Computed values

## intermetallic YSc4 in No. 12, neutral Sc vacancy defect, supercell size: 30 atoms
r2SCAN+D3(BJ) results
DOS within ~0.4 eV of EF: 1.679 states/eV per atom

## MgZnAl in P31m, neutral Zn vacancy (next to 6 Al and 3 Mg), 27-atom cell
DFT (r2SCAN) results
DOS within ~0.4 eV of EF: 0.339 states/eV per atom

## intermetallic IrCoZn6 in No. 25
hybrid DFT (HSE06) results
DOS within ~0.4 eV of EF: 0.324 states/eV per atom

## calcium scandium palladium arsenide (Ca2ScPd3As4) in No. 115, Ti at the Sc position, 1 out of 4
DFT-PBEsol results
DOS within ~0.4 eV of EF: 0.365 states/eV per atom

## cobalt nickel platinum selenide (CoNiPt2Se8) in No. 1
DFT (r2SCAN) results
DOS within ~0.4 eV of EF: 0.261 states/eV per atom

## CaYPd6 in P-6m2
DFT (LDA) results
DOS within ~0.4 eV of EF: 0.801 states/eV per atom

## 2H-TaSe2 in No. 194, Nb at the Ta position, 1 out of 8
rVV10 results
remark: doubtful: the cells may differ in a second way, such as a distortion that only some of them made, so their differences needn't come from the stated change
DOS within ~0.4 eV of EF: 0.674 states/eV per atom

## intermetallic Nb3WMo4 in No. 123, neutral Mo vacancy defect (14-fold site), supercell size: 32 atoms
optB88-vdW results
DOS within ~0.4 eV of EF: 0.714 states/eV per atom

## Si4C3Ge in Pmn21
r2SCAN+SOC results
DOS within ~0.4 eV of EF: 0.114 states/eV per atom

## zirconium iridium germanide (ZrIr3Ge4) in No. 6
vdW-DF2 results
DOS within ~0.4 eV of EF: 0.491 states/eV per atom

## intermetallic FeNi6Ga in No. 123
GAM results
DOS within ~0.4 eV of EF: 0.793 states/eV per atom
degree of spin polarisation around EF: -53.04 %
largest single-site spin moment (m_max): 3.087 μ_B

## intermetallic Ti3Nb2Ru6Al in No. 25
hybrid DFT (HSE06) results
remark: doubtful: the average over energy may be far from the value at the Fermi level itself, and can even change the other way
DOS within ~0.4 eV of EF: 0.247 states/eV per atom

## HfZrMoRh in P4mm
HSE12 results
DOS within ~0.4 eV of EF: 0.557 states/eV per atom

## Y6SbTe3S2 in No. 12
DFT (r2SCAN) results
DOS within ~0.4 eV of EF: 0.405 states/eV per atom

## intermetallic Cu7Zn in No. 225
r2SCAN+SOC results
DOS within ~0.4 eV of EF: 0.278 states/eV per atom

## intermetallic NbIrCo in No. 63
DFT-PBEsol results
DOS within ~0.4 eV of EF: 0.706 states/eV per atom

## BaAg3In4 in P4/mmm
DFT (LDA) results
DOS within ~0.4 eV of EF: 0.432 states/eV per atom

## intermetallic Ni3Sn in No. 194
r2SCAN+SOC results
DOS within ~0.4 eV of EF: 0.801 states/eV per atom

## gamma′-Co4N, Sn at the Co position (12-fold site), 1 out of 32
AM05 results
DOS within ~0.4 eV of EF: 1.235 states/eV per atom
degree of spin polarisation around EF: -69.62 %
total spin magnetic moment of the cell: 45.79 μ_B
largest single-site spin moment (m_max): 1.917 μ_B

## vanadium selenide (V5Se4) in No. 87, La at the vanadium position (12-fold site), 1 out of 15
hybrid DFT (HSE06) results
DOS within ~0.4 eV of EF: 0.491 states/eV per atom

## Pd7Cu4Ga in P-3m1, Pt substituting for Pd (next to 6 Cu and 8 Pd), 1 in 21
hybrid DFT (HSE06) results
DOS within ~0.4 eV of EF: 0.297 states/eV per atom

## Sn3Ge3Si in No. 8
DFT (LDA) results
DOS within ~0.4 eV of EF: 0.084 states/eV per atom

## Ag2Pd4Al in P1
revTPSS results
DOS within ~0.4 eV of EF: 0.443 states/eV per atom

## intermetallic Mg8YZn4 in No. 12
r2SCAN+D3(BJ) results
DOS within ~0.4 eV of EF: 0.309 states/eV per atom